compound & space group & system & experiment & functional & remark & surface energy γ [J m-2] \\
\hline
TaCo3 & R-3m & (0001) surface, thickness t = 16.4 Å & - & DFT-r2SCAN & doubtful: it includes the strain energy of another functional's geometry & 2.21 \\
PtNiSi2 & Pmn21 & (100) surface, 7.0 Å film & - & PET-OMat-S (machine-learned potential) & - & 1.50 \\
ThTl3 & Pm-3m & (111) surface, thickness t = 11.0 Å & - & optB86b-vdW & doubtful: it includes the strain energy of another functional's geometry & 0.86 \\
TaGeSi & P3212 & (0001) surface, thickness t = 4.4 Å & - & DFT-PBEsol & - & 2.06 \\
wurtzite boron monophosphide & - & (11-20) surface, thickness t = 14.4 Å & - & DFT-PBEsol & doubtful: it includes the strain energy of another functional's geometry & 1.82 \\
TiTaW2 & Cmm2 & (010) surface, thickness t = 6.8 Å & - & DFT-PBE & doubtful: it includes the strain energy of another functional's geometry & 2.66 \\
Ca4PAsI2 & C2/m & (010) surface, thickness t = 4.4 Å & - & DFT (LDA) & doubtful: it includes the strain energy of another functional's geometry & 0.73 \\
Bi3SbSeTe5 & Cm & (010) surface, thickness t = 6.5 Å & - & PET-OMAD-S (machine-learned potential) & - & 0.38 \\
CdPb & R-3m & (11-20) surface, thickness t = 10.1 Å & - & DFT-PBEsol & - & 0.44 \\
Ti3MoSi2C6 & C2 & (100) surface, thickness t = 4.8 Å & - & r2SCAN+D3(BJ) & doubtful: it includes the strain energy of another functional's geometry & 1.87 \\
BiSb3 & R3m & (11-20) surface, thickness t = 6.6 Å & - & PET-MAD-S 1.6 (machine-learned potential) & - & 0.49 \\
NbAs & I41md & (110) surface, 6.1 Å film & - & DFT-PBEsol & - & 2.15 \\
MnCo2Pd & P4mm & (110) surface, thickness t = 7.8 Å & - & MACE-MPA-0 (machine-learned potential) & - & 1.82 \\
ordered Mg0.2Hg0.6Zn0.2Te & Imm2 & (100) surface, thickness t = 6.8 Å & - & DFT-PBEsol & - & 0.25 \\
ordered Hf0.5Zr0.5C & P4/mmm & (110) surface, thickness t = 9.3 Å & - & DFT-PBE & doubtful: it includes the strain energy of another functional's geometry & 1.68 \\
PbSnSe2 & P4/nmm & (100) surface, thickness t = 4.3 Å & - & DFT-PBEsol & - & 0.29 \\
Fe2O3 & R-3c & (0001) surface, 8.8 Å film & Fe2O3 (haematite, R-3c): mean surface energy 1.357 J/m² (surface free energy in vacuo) & CHGNet 0.3.0 (machine-learned potential) & - & 0.76 \\
titanium monosilicide & Cmmm & (100) surface, thickness t = 10.8 Å & - & r2SCAN+rVV10 & - & 1.81 \\
W2Mo & C2/m & (100) surface, thickness t = 9.5 Å & - & EAM (force field) & - & 2.68 \\
In3Ga2P3As2 & Cm & (010) surface, 4.1 Å film & - & PET-MAD-S 1.6 (machine-learned potential) & - & 0.55 \\
ordered Hf0.5Ti0.5O2 & P21212 & (010) surface, thickness t = 7.6 Å & - & DFT-PBEsol & - & 1.41 \\
CsCl-type caesium auride & - & (110) surface, thickness t = 6.2 Å & - & DFT-PBE & - & 0.12 \\
ordered Ga0.5Al0.5P & P-4m2 & (100) surface, thickness t = 9.7 Å & - & DFT-PBE & - & 0.83 \\
alpha-ZrSi & Pnma & (010) surface, 7.5 Å film & - & DFT-PBE & doubtful: it includes the strain energy of another functional's geometry & 1.82 \\
ScInAlN3 & P3m1 & (11-20) surface, thickness t = 6.2 Å & - & PET-OMAD-S (machine-learned potential) & - & 2.06 \\
Ta4VC5 & Immm & (010) surface, thickness t = 8.8 Å & - & DFT-PBEsol & - & 1.72 \\
half-Heusler TaFeSb & - & (110) surface, thickness t = 4.2 Å & - & DFT-r2SCAN & - & 2.11 \\
C54-titanium disilicide & - & (001) surface, thickness t = 4.2 Å & - & MACE-MPA-0 (machine-learned potential) & - & 1.72 \\
CoCuO4 & Cmmm & (100) surface, thickness t = 9.1 Å & - & revPBE & doubtful: it includes the strain energy of another functional's geometry & 0.65 \\
CoCu & P-3m1 & (10-10) surface, 8.6 Å film & - & DFT-PBE & doubtful: it includes the strain energy of another functional's geometry & 2.26 \\
AuCuSn2 & P-3m1 & (10-10) surface, 7.3 Å film & - & optB88-vdW & doubtful: it includes the strain energy of another functional's geometry & 1.02 \\
HfIrSi2 & Pmn21 & (100) surface, thickness t = 8.1 Å & - & DFT-PBE & - & 1.43 \\